Calculated properties

crystal; symmetry; method; remark; formation energy [eV per atom]
wurtzite boron arsenide; P6₃mc; r2SCAN+SOC; doubtful: it includes the strain energy of another functional's geometry; -0.10
orthorhombic Zn₂Al₂O₅; Ima2; hybrid DFT (HSE06); doubtful: it includes the strain energy of another functional's geometry; -2.31
monoclinic KNaAl₂Po₃Te; C2; DFT (r2SCAN); -; -0.72
orthorhombic LaGeNO₂; Imma; DFT-PBEsol; -; -1.91
hexagonal CuYGe; P6₃mc; PET-OMAD-S (machine-learned potential); -; -0.76
monoclinic Cd₃Au₃Ag₂; C2/m; DFT-PBEsol; -; -0.14
rhombohedral Na₂CaPbBr₆; R3; PET-OMAD-S (machine-learned potential); -; -1.61
orthorhombic Ti₃Ni₂PdGe₃; Amm2; PET-OMat-S (machine-learned potential); -; -0.65
InRu2Al3; P4/mmm; PET-OMAD-S (machine-learned potential); doubtful: it relaxed to a cell whose proportions differ from the given one's by over 8%; -0.44
monoclinic RbCsTl₂BrCl₃; Pm; DFT (r2SCAN); -; -1.66
orthorhombic Mg₂RuIn; Imm2; DFT-PBEsol; -; -0.06
cubic La₄C₃; I4̄3d; SCAN; doubtful: it includes the strain energy of another functional's geometry; -0.15